DFT results

Compound & Case & Method & Remark & Result \\
\hline
a-Ga-Zn-O (cation ratio Ga:Zn = 5:1) & Ga atom (bonded to 4 O; to 5 O without the defect; 2.26 Å from the defect) at an O vacancy holding two H (charge +2; as one H on metal and a hydroxyl; the missing O was bonded to 3 Ga; nearest metals Ga at 1.6 Å, Ga at 2.6 Å, Ga at 3.0 Å, Ga at 3.3 Å and Ga at 3.3 Å) & r2SCAN meta-GGA & such values missed their lab check; a learned potential made the glass; the sign means little, as η is near 1 & ⁷¹Ga quadrupole coupling C_Q (eQV_zz/h) -23.7 MHz; electric-field-gradient (EFG) asymmetry η 0.94 \\
a-In-Ga-O (cation ratio In:Ga = 1:5) & Ga atom (bonded to 5 O; 3.17 Å from the defect) at an O vacancy holding two H (charge 0; as two H on metals; the missing O was bonded to 1 In and 2 Ga; nearest metals Ga at 1.6 Å, Ga at 2.1 Å, In at 2.4 Å, Ga at 3.2 Å and Ga at 3.6 Å) & HSE06 on r2SCAN geometries & such values missed their lab check; a learned potential made the glass & ⁷¹Ga quadrupole coupling C_Q (eQV_zz/h) -13.0 MHz \\